Calculated properties

- AuHg2GaTe4 [I-42m]: DFT (PBEsol) lowest ω_opt(Γ) (< 0 if imaginary) 21.45 cm^-1